DFT-HSE06 predicts that a random substitutional alloy of WS₀.₅Se₁.₅ in P6₃/mmc has a theoretical band gap with spin-orbit coupling of 1.45 eV, a theoretical least direct gap of 2.00 eV and a theoretical gap bowing of 0.01 eV.
DD-RSH-CAM gives S vacancy in Zn3P2S8 in P-4n2 (site 8i at 0.03 0.24 0.37) (remark: further charges may be stable) a transition level above valence band (+2/+1) of 0.71 eV, a transition level below conduction band (+2/+1) of 3.35 eV, a transition level above valence band (+1/0) of 1.03 eV and a transition level below conduction band (+1/0) of 3.03 eV.
r²SCAN with HSE06 band edges predicts that Si on B's site in BaBi2B4O10 in P21/c (site 4e at 0.22 0.58 0.33) has a unpaired electrons (charge +1) of 0.00, a unpaired electrons (charge 0) of 1 and a unpaired electrons (charge -1) of 0.00.
DFT-r2SCAN gives the (100) surface of Y2PdGa in P21/m (ending in Ga over Y) a tensile surface stress averaged over directions of 0.7 N/m.
DFT-r2SCAN predicts that the (100) surface of Cr in Pm-3n (ending in 3 Cr over Cr) has a work function of 4.89 eV. In the lab, Cr (Im-3m) shows a work function of 4.46 eV (single crystal, (100) face).
DD-RSH-CAM predicts that a Si dopant on an Al site (Si_Al) in Rb₂NaAl₆F₂₁ in C2 (site 4c at 0.19 0.22 0.31) (remark: By its imaginary polar vibration the perfect crystal would distort at 0 K, and these numbers are for the undistorted form) has a transition level above valence band (+1/-1) of 11.83 eV and a transition level below conduction band (+1/-1) of 2.74 eV.
DFT-r2SCAN gives S on O's site next to Si on Hf's site in monoclinic HfO2 in P21/c (remark: some electrons of S_O–Si_Hf(-2) may be the host's own; some electrons of Si_Hf(-2) may be the host's own; a level of S_O–Si_Hf may be missing) a binding energy (positive if they attract) (S_O(0) + Si_Hf(-2) → S_O–Si_Hf(-2)) of 1.05 eV.
r²SCAN+rVV10 gives a neutral Ge vacancy defect (v_Ge) in Bi₄GeTe₇ in P3̄m1 (Ge-rich) a unrelaxed formation energy of 0.86 eV and a change of net moment of 0.0 μB.
r²SCAN with HSE06 band edges gives Nb on the Pd site (Nb_Pd) in Nb₂Pd₃Se₈ in Pbam (site 4g at 0.14 0.28 0, in the growth that favours it most) a formation energy with Fermi level at valence band top (charge +2) of 0.08 eV, a formation energy with Fermi level at valence band top (charge +1) of 0.16 eV, a formation energy with Fermi level at valence band top (charge 0) of 1.07 eV and a formation energy with Fermi level at valence band top (charge -1) of 2.35 eV.
DFT-HSE06 gives Sr₄PdO₆(011̄2) surface in R3̄c (outermost layer half a plane of Sr, subsurface O, from the bulk band edges) an ionization energy of 2.97 eV.
DFT-r2SCAN predicts that orthorhombic La₂Ti₂O₇ in Cmc2₁ has a formation energy of -3.63 eV/atom.
DD-RSH-CAM predicts that a Te vacancy defect (v_Te) in stannite Cu₂CdSiTe₄ in I4̄2m has a transition level above valence band (+1/0) of 0.16 eV, a transition level below conduction band (+1/0) of 1.35 eV, a transition level above valence band (0/-1) of 1.16 eV, a transition level below conduction band (0/-1) of 0.34 eV, a transition level above valence band (-1/-2) of 1.22 eV and a transition level below conduction band (-1/-2) of 0.29 eV.
r²SCAN with HSE06 band edges gives a native H interstitial (Hᵢ) in K₂Sn(NH₂)₆ in R3̄ a unpaired electrons (charge +1) of 0.00 and a unpaired electrons (charge 0) of 1.
DFT-r2SCAN predicts that a self-trapped hole in Ag2CO3 in P21/m (remark: no self-trapped carrier was found) has a trapping energy of 0.00 eV.
r²SCAN on a learned potential's paths predicts that migration of the F interstitial in rutile MgF₂ (ion charge: -1, path: the easiest) has a migration barrier of 0.00 eV.
r²SCAN with HSE06 band edges gives Li on Cd's site in CdZn3Se4 in P-43m (remark: further charges may be stable) a unpaired electrons (charge 0) of 1 and a unpaired electrons (charge -1) of 0.00.